Computed values

- Cd2Sn2Sb3As in C2, (110) surface, ending in Sb over Sn and Sb: r2SCAN+rVV10 work function 4.86 eV
- Mg5AgIn4 in P4/mmm, (1 0 0) surface plane, terminated by AgIn4 over 5 Mg: r2SCAN work function 4.05 eV
- Ca2ZnAl3 in Cm, (0 0 1) surface plane, terminated by CaAl over Al: r2SCAN work function 3.10 eV
- Sc2Ni in Fd-3m, (100) surface, ending in Sc over 2 Ni: r2SCAN work function 3.07 eV
- NaBe4SbO7 in P63mc, (0001) surface, ending in Sb over 4 O: r2SCAN work function 5.92 eV
- Hf2Ag in I4/mmm, (1 0 1) surface plane, terminated by half a plane of Ag over Hf: r2SCAN work function 3.77 eV
- Sr3Pd3Zn in Cmcm, (0 0 1) surface plane, terminated by Sr over Pd: r2SCAN work function 2.56 eV
- Cu2CdSnTeSe3 in Cm, (1 1 0) surface plane, terminated by half a plane of Te over Cd: r2SCAN+rVV10 work function 5.01 eV